Task: estimate the hybrid DFT (HSE06) result for a P atom occupying a N lattice site (P_N) in beta-Si3N4 in P63/m (on N bonded to 3 Si at 1.74 Å on average, magnetization 0 μB per cell at charge 0 and 1 μB per cell at charge -1) (remark: one charge is never the lowest (negative U); from an extrapolated curve; such barriers missed their lab check, and real ones can be far lower).
Answer: classical electron capture barrier at charge 0 from the configuration coordinate diagram 0.21 eV, electron capture barrier from Marcus theory (initial charge state 0) 0.23 eV, classical hole capture barrier at charge -1 from the configuration coordinate diagram 2.50 eV and hole capture barrier from Marcus theory (initial charge state -1) 1.89 eV

Task: estimate the HISS result for substitutional Pt (Pt_Si) in diamond cubic Si in Fd-3m (net spin moment: 0 μB for charge +2, 1 μB for charge +1) (remark: from an extrapolated curve; such barriers missed their lab check, and real ones can be far lower).
Answer: classical electron capture barrier at charge +2 from the configuration coordinate diagram 2.28 eV

Task: estimate the DFT (r2SCAN) result for Co on Hf's site in monoclinic HfO2 in P21/c (net spin 4 μB at charge -1 and 3 μB at charge -2) (remark: the host also self-traps holes; from an extrapolated curve; such barriers missed their lab check, and real ones can be far lower).
Answer: classical hole capture barrier at charge -2 from the configuration coordinate diagram 0.33 eV

Task: estimate the DFT (r2SCAN) result for an As atom occupying a Ga lattice site (As_Ga) in wurtzite GaN in P63mc (net spin moment: 0 μB for charge +2, 1 μB for charge +1) (remark: one charge is never the lowest (negative U); such barriers missed their lab check, and real ones can be far lower).
Answer: classical hole capture barrier at charge +1 from the configuration coordinate diagram 0.22 eV

Q: What does DFT (r2SCAN) give for a Hf–vacancy defect pair (Hf_Si–V_O) in α-quartz SiO2 (net spin moment: 1 μB for charge +1, 0 μB for charge 0) (remark: one charge is never the lowest (negative U); from an extrapolated curve; such barriers missed their lab check, and real ones can be far lower)?
A: The classical electron capture barrier at charge +1 from the configuration coordinate diagram is 1.85 eV.

Q: What does HISS give for the Si self-interstitial (Si_i) in 4H-SiC in P63mc (net spin moment: 1 μB for charge +1, 0 μB for charge 0) (remark: a lower state was found; one charge is never the lowest (negative U); such barriers missed their lab check, and real ones can be far lower)?
A: The classical electron capture barrier at charge +1 from the configuration coordinate diagram is 0.88 eV, the electron capture barrier from Marcus theory (initial charge state +1) is 0.61 eV and the hole capture barrier from Marcus theory (initial charge state 0) is 1.58 eV.

Task: estimate the hybrid DFT (HSE06) result for a Li atom occupying an In lattice site (Li_In) in cubic InP in F-43m (net spin moment: 0 μB for charge 0, 1 μB for charge -1) (remark: the carrier changes its orbital on the way; one vibration describes it poorly; such barriers missed their lab check, and real ones can be far lower).
Answer: classical electron capture barrier at charge 0 from the configuration coordinate diagram 0.34 eV

Q: What does DFT (r2SCAN) give for a S atom occupying an O lattice site (S_O) in monoclinic ZrO2 in P21/c (on O bonded to 3 Zr at 2.09 Å on average, magnetization 0 μB per cell at charge +2 and 1 μB per cell at charge +1) (remark: it has rearranged away from the named sites; one charge is never the lowest (negative U); the carrier changes its orbital on the way; the host also self-traps holes; such barriers missed their lab check, and real ones can be far lower)?
A: The classical hole capture barrier at charge +1 from the configuration coordinate diagram is 0.02 eV and the hole capture barrier from Marcus theory (initial charge state +1) is 0.01 eV.

Task: estimate the HISS result for the N interstitial (N_i) in monoclinic Ga2O3 (net spin moment: 1 μB for charge +4, 0 μB for charge +3) (remark: the same atoms are lower as another defect; such barriers missed their lab check, and real ones can be far lower).
Answer: classical electron capture barrier at charge +4 from the configuration coordinate diagram 0.68 eV and electron capture barrier from Marcus theory (initial charge state +4) 0.60 eV

Task: estimate the HISS result for the Ga self-interstitial (Ga_i) in monoclinic Ga1 In1 O4 Zn1 in P2/m (cation-ordered cell, M = 0 μB at charge +3, M = 1 μB at charge +2, metastable structure in charge state +3) (remark: the same atoms are lower as another defect; one charge is never the lowest (negative U); such barriers missed their lab check, and real ones can be far lower).
Answer: classical hole capture barrier at charge +2 from the configuration coordinate diagram 0.96 eV

Q: What does hybrid DFT (HSE06) give for the Mn interstitial (Mn_i) in zincblende Si0.5Ge0.5 in F-43m (alloy with ordered site occupancy, spin-only moment 4 μ_B at charge state +1, 3 μ_B at charge state 0) (remark: the spin is unsure; from an extrapolated curve; such barriers missed their lab check, and real ones can be far lower)?
A: The classical electron capture barrier at charge +1 from the configuration coordinate diagram is 0.00 eV.